{"compound": "hexagonal thulium tantalum boride TmTa2B6", "space_group": "No. 191", "method": "DFT (r2SCAN)", "remark": "4f moments left out", "magnetic moment [μB/atom]": 0.00}
{"compound": "orthorhombic Al4GeS7", "space_group": "No. 31", "method": "DFT (r2SCAN)", "magnetic moment [μB/atom]": 0.00}
{"compound": "LaOsSi3", "space_group": "I4mm", "method": "DFT (r2SCAN)", "magnetic moment [μB/atom]": 0.00}
{"compound": "orthorhombic manganese cobalt germanide MnCo3Ge2", "space_group": "No. 51", "method": "DFT (r2SCAN)", "magnetic moment [μB/atom]": 0.51}
{"compound": "tetragonal LaScPd intermetallic", "space_group": "No. 129", "method": "DFT (r2SCAN)", "magnetic moment [μB/atom]": 0.00}
{"compound": "tetragonal MgZnSi2As4", "space_group": "No. 82", "method": "DFT (r2SCAN)", "magnetic moment [μB/atom]": 0.00}
{"compound": "La2NI", "space_group": "P63/mmc", "method": "DFT (r2SCAN)", "magnetic moment [μB/atom]": 0.00}
{"compound": "monoclinic tantalum cobalt silicide Ta2CoSi2", "space_group": "No. 12", "method": "DFT (r2SCAN)", "magnetic moment [μB/atom]": 0.00}
{"compound": "rhombohedral Sc2Fe3Ga intermetallic", "space_group": "No. 166", "method": "DFT (r2SCAN)", "magnetic moment [μB/atom]": 0.00}
{"compound": "WSeS", "space_group": "Pnma", "method": "r2SCAN+rVV10", "magnetic moment [μB/atom]": 0.00}
{"compound": "trigonal magnesium manganese telluride Mg3MnTe4", "space_group": "No. 164", "method": "r2SCAN+rVV10", "magnetic moment [μB/atom]": 0.00}
{"compound": "tetragonal CaHg5In2 intermetallic", "space_group": "No. 139", "method": "DFT (r2SCAN)", "magnetic moment [μB/atom]": 0.00}
{"compound": "tetragonal TiAg2 intermetallic", "space_group": "No. 129", "method": "DFT (r2SCAN)", "magnetic moment [μB/atom]": 0.00}
{"compound": "cubic sodium tantalum nitride NaTaN2", "space_group": "No. 227", "method": "r2SCAN+rVV10", "magnetic moment [μB/atom]": 0.00}
{"compound": "monoclinic La5Ni2Cu5 intermetallic", "space_group": "No. 12", "method": "DFT (r2SCAN)", "magnetic moment [μB/atom]": 0.00}
{"compound": "orthorhombic titanium tin oxide Ti3SnO", "space_group": "No. 63", "method": "DFT (r2SCAN)", "magnetic moment [μB/atom]": 0.00}
{"compound": "rhombohedral zirconium nitride Zr3N2", "space_group": "No. 167", "method": "vdW-DF-cx", "magnetic moment [μB/atom]": 0.00}
{"compound": "cadmium chromium selenide spinel", "method": "r2SCAN+rVV10", "magnetic moment [μB/atom]": 0.86, "measured": "saturation moment per atom 0.849 μB (spinel, single crystal, 4.2 K, flux grown)"}
{"compound": "low-pressure magnesium boron nitride", "method": "DFT (r2SCAN)", "magnetic moment [μB/atom]": 0.00}
{"compound": "SrCaGa4O8", "space_group": "Imm2", "method": "DFT (r2SCAN)", "magnetic moment [μB/atom]": 0.00}
{"compound": "orthorhombic potassium thallium bromide KTlBr4", "space_group": "No. 52", "method": "hybrid DFT (HSE06)", "magnetic moment [μB/atom]": 0.00}
{"compound": "cubic magnesium hafnium fluoride MgHfF6", "space_group": "No. 225", "method": "DFT (r2SCAN)", "magnetic moment [μB/atom]": 0.00}
{"compound": "tetragonal lanthanum nickel zinc germanide La2Ni4ZnGe3", "space_group": "No. 115", "method": "DFT (r2SCAN)", "magnetic moment [μB/atom]": 0.00}
{"compound": "Rb4HfO4", "space_group": "P21/c", "method": "DFT (r2SCAN)", "magnetic moment [μB/atom]": 0.00}
{"compound": "Rb2BaOsO6", "space_group": "C2/m", "method": "DFT (r2SCAN)", "magnetic moment [μB/atom]": 0.00}
{"compound": "orthorhombic magnesium gallium aluminum sulfide MgGaAlS4", "space_group": "No. 62", "method": "DFT (r2SCAN)", "magnetic moment [μB/atom]": 0.00}
{"compound": "tetragonal Er2TeO6", "space_group": "No. 136", "method": "DFT (r2SCAN)", "remark": "4f moments left out", "magnetic moment [μB/atom]": 0.00}
{"compound": "tetragonal copper manganese aluminum selenide Cu2MnAlSe4", "space_group": "No. 82", "method": "hybrid DFT (HSE06)", "remark": "the magnetic order is undecided", "magnetic moment [μB/atom]": 0.50}
{"compound": "BaCuScSe3", "space_group": "Cmcm", "method": "DFT (r2SCAN)", "magnetic moment [μB/atom]": 0.00}
{"compound": "orthorhombic ZrTiCo intermetallic", "space_group": "No. 74", "method": "DFT (r2SCAN)", "remark": "the magnetic order is undecided", "magnetic moment [μB/atom]": 0.00}
{"compound": "tetragonal Nb8RhSi2Sb4", "space_group": "No. 121", "method": "DFT (r2SCAN)", "magnetic moment [μB/atom]": 0.00}
{"compound": "cubic Ba8SrB6N12", "space_group": "No. 221", "method": "DFT (r2SCAN)", "magnetic moment [μB/atom]": 0.00}